1. decomposition of adsorbed SiHN(C(CH3)(NCH3))(CH3) to adsorbed Me-amd and SiH on Si-terminated MnP-type RhSi(011) (lattice parameters b < a < c), Me-amd: N,N'-dimethylacetamidinate: r2SCAN+rVV10//rev-vdW-DF2 (remark: the same calculation in rev-vdW-DF2 missed its lab check; the saddle has no imaginary mode on a rigid slab) ETS − EIS, with the adsorbed reactant as initial state 0.82 eV
2. transfer of one hydrogen atom from N2H4* to the surface, leaving NH2NH*, on Mo(110) initially covered with 2.3 Cp rings/nm², surface cell area 1.75 nm²: r2SCAN+rVV10//rev-vdW-DF2 (remark: the same calculation in rev-vdW-DF2 missed its lab check on clean surfaces' barriers; the barrier may be too high, as the path starts above the reactants' lowest state) ETS − EIS, with the adsorbed reactant as initial state 0.59 eV, activation barrier for the back reaction starting from separately adsorbed products 2.17 eV
3. reaction CHC* → CH* + C* on Si-terminated TiSi(210) (axes b < c < a): r2SCAN+rVV10//rev-vdW-DF2 (remark: the same calculation in rev-vdW-DF2 missed its lab check; the surface itself rearranges) ETS − EIS, with the adsorbed reactant as initial state 1.30 eV
4. elementary step HCO* → CH* + O* on the Si-terminated (011) surface of PtSi (axes b < a < c): r2SCAN+rVV10//rev-vdW-DF2 (remark: the same calculation in rev-vdW-DF2 missed its lab check) ETS − EIS, with the adsorbed reactant as initial state 1.35 eV
5. Al–Cl scission reaction Al(C5H7O2)Cl2* → Al(C5H7O2)Cl* + Cl* (C5H7O2 = acac) on Al/Sc-terminated Al3Sc(111), acac: acetylacetonate: optB88-vdW//rev-vdW-DF2 (remark: the same calculation in rev-vdW-DF2 missed its lab check) ETS − EIS, with the adsorbed reactant as initial state 0.37 eV, ETS − E(gas-phase reactant) -1.67 eV
6. IrH(PF3)3* → IrH(PF3)2* + PF3* on Si-terminated IrSi(011) (b < a < c): r2SCAN+rVV10//rev-vdW-DF2 (remark: the same calculation in rev-vdW-DF2 missed its lab check) ETS − EIS, with the adsorbed reactant as initial state 1.08 eV
7. splitting of surface-bound MoCl5 into adsorbed MoCl4 and one chlorine adatom on the silicon-terminated (112) face of tetragonal MoSi2 precovered with 19.4 molybdenum atoms per square nanometer, surface cell area 1.24 nm²: r2SCAN+rVV10//rev-vdW-DF2 (remark: the same calculation in rev-vdW-DF2 missed its lab check on clean surfaces' barriers; the surface itself rearranges; the layer rearranges into a lower form than its reference; an adsorbed state may be short-lived; it may split as it lands; the saddle has no imaginary mode on a rigid slab; further bonds break past the saddle) ETS − EIS, with the adsorbed reactant as initial state 0.26 eV
8. elementary step TiF3* → TiF2* + F* at the N/Ti-terminated (100) surface of TiN: RPBE//rev-vdW-DF2 ETS − EIS, with the adsorbed reactant as initial state 1.42 eV
9. Ni(CO)3* → Ni(CO)2* + CO* step on the Ni/Si-terminated NiSi(010) slab (bulk axes ordered b < a < c): RPBE//rev-vdW-DF2 ETS − EIS, with the adsorbed reactant as initial state 0.11 eV
10. elementary step N(CH3)2* → CH3NCH2* + H* at the Al/Co-terminated (110) surface of CoAl: rev-vdW-DF2 (remark: this method missed its lab check) ETS − EIS, with the adsorbed reactant as initial state 0.30 eV
11. HF* → F* + H* on Al/Ni-terminated NiAl(110): r2SCAN+rVV10//rev-vdW-DF2 (remark: the same calculation in rev-vdW-DF2 missed its lab check) ETS − EIS, with the adsorbed reactant as initial state 0.10 eV, ETS − E(gas-phase reactant) -0.17 eV
12. elementary step cyclo[CH(SiI2)CHCHCHCH]_ads → cyclo[CH(SiI)CHCHCHCH]_ads + I_ads at the Si-terminated NbSi2(10-12) surface: rev-vdW-DF2 (remark: this method missed its lab check; a bond is so stretched that an adsorbate may be little more than its pieces) ETS − EIS, with the adsorbed reactant as initial state 0.19 eV